orthorhombic LaTaO₄ / a calculation of effective masses (r2SCAN on HSE06's structure, without spin-orbit coupling) / lowest hole effective mass in any crystal direction 1.46 m₀ / effective hole mass m_h* along the direction of largest mass 21.34 m₀ / splitting between the top two valence bands at the VBM 0.22 eV / closest approach in energy of the next band to the lowest conduction band in the vicinity of the CBM 0.00 eV / closest approach in energy of the top valence band to the next lower band around the VBM 0.00 eV
I1 Sb1 Se1 (space group Pnma) / a calculation of effective masses (r2SCAN on HSE06+D3's structure, without spin-orbit coupling) / lowest hole effective mass in any crystal direction 0.75 m₀ / effective hole mass m_h* along the direction of largest mass 1.22 m₀ / splitting between the top two valence bands at the VBM 0.08 eV / closest approach in energy of the next band to the lowest conduction band in the vicinity of the CBM 0.00 eV / closest approach in energy of the top valence band to the next lower band around the VBM 0.00 eV / r2SCAN limited electron DOS effective mass 0.92 m₀
Al1 Sb1 Se1 Zn1 (space group Pmm2) / a calculation of effective masses (r2SCAN on HSE06's structure, without spin-orbit coupling) / lowest hole effective mass in any crystal direction 0.12 m₀ / splitting between the top two valence bands at the VBM 0.65 eV / closest approach in energy of the next band to the lowest conduction band in the vicinity of the CBM 0.69 eV / closest approach in energy of the top valence band to the next lower band around the VBM 0.47 eV / mean m* of the heavier charge carrier (r²SCAN) 0.30 m₀
calcite-type InBO3 (space group R-3c) / a calculation of effective masses (r2SCAN on HSE06's structure, without spin-orbit coupling) / lowest hole effective mass in any crystal direction 1.37 m₀ / effective hole mass m_h* along the direction of largest mass 4.02 m₀ / splitting between the top two valence bands at the VBM 0.59 eV / closest approach in energy of the next band to the lowest conduction band in the vicinity of the CBM 3.38 eV / closest approach in energy of the top valence band to the next lower band around the VBM 0.18 eV